First-principles data

LaAcO<sub>2</sub>Te (Cmcm) / HSE06 / calculated energy band gap: 2.90 eV